First-principles data

Rh8Ag7NaS16 (No. 8) by r2SCANh => magnetization M 0.00 μ_B/atom
CaLiAs (No. 62), H_i by the study of a defect (r2SCAN+rVV10, against HSE06's band edges) => ΔHf of the defect at EF = E_VBM + Eg/2 in its most favorable growth limit 1.11 eV